formula, case, method, remark, result
alpha-cristobalite SiO2 (101) surface carrying 4.9 × 10¹⁴ single silanols/cm², "band of the antisymmetric Si-O stretch of O bonded to two Si (one mode per cell) at the reacting site after the step O-SiMe3* + Si2Cl6 → O-Si(SiCl3)Cl2* + SiMe3Cl (earlier: SiMe3(NMe2) binds at O-H and loses NMe2 as HNMe2; SiCl3 = trichlorosilyl), cell covering 1.6 square nanometres", PBEsol, not checked against measurements; the product may have lower forms, "infrared intensity (per cell, field normal to the surface) 400 km/mol"
β-Si3N4(0001) with 6.0 NH2 and 6.0 NH per nm², "band of the symmetric N-H stretch of NH2 bonded to Hf and Si (one mode per cell) at the reacting site after the step N-Hf(NH2)(NMe2)2* + NH3 → N-Hf(NH2)2(NMe2)* + HNMe2 (earlier: Hf(NMe2)4 binds at N-H and loses NMe2 as HNMe2, then NH3 replaces the grafted group's NMe2 with NH2, releasing HNMe2), 1.5 nm² cell", PBEsol, "not checked against measurements; another conformer than in r2SCAN+rVV10; the product may have lower forms; rough, from few k-points", "infrared intensity (per cell, summed over both in-plane directions) 33 km/mol"